Calculated properties

Crystal & Space group & Functional & Remark & Mixing enthalpy with respect to P63/mmc Mg₂Cu₃Si and P63/mmc Cd₂Cu₃Si [meV atom⁻¹] \\
\hline
ordered Mg₀.₅Cd₁.₅Cu₃Si & P3m1, trigonal & HSE06 & doubtful: it includes the strain energy of another functional's geometry & -5.374 \\
MgCdCu₃Si & P6₃mc, hexagonal & HSE03 & doubtful: it includes the strain energy of another functional's geometry & -11.03 \\